MnN2F4 in #12; r2SCAN+U+rVV10 and HSE06; max. polar LO freq. 834 cm^-1
MgZnSi2As4 in I-4; r²SCAN; max. polar LO freq. 408 cm^-1
V2F7 in #15; r2SCAN+U and HSE06; max. polar LO freq. 834 cm^-1
LaMnSbO in #129; r2SCAN and HSE06; max. polar LO freq. 501 cm^-1
La3VO5(OH)3 in P21/m; r2SCAN+U and HSE06; max. polar LO freq. 3767 cm^-1
InGaWO6 in #163; r²SCAN; max. polar LO freq. 761 cm^-1
ZnMnF4 in P21/c; r2SCAN+U and HSE06; max. polar LO freq. 506 cm^-1
Rb2CO3 in P21/c; r²SCAN; max. polar LO freq. 1493 cm^-1
YInS3 in #40; r2SCAN and r2SCAN+rVV10; max. polar LO freq. 388 cm^-1
BaSeF in #12; r2SCAN and r2SCAN+rVV10; max. polar LO freq. 327 cm^-1
C14H10MnN6Ni in #12; r2SCAN+rVV10 and HSE06 (remark: has imaginary modes); max. polar LO freq. 3194 cm^-1
Rb2ScSi4O10F in #87; r²SCAN; max. polar LO freq. 1181 cm^-1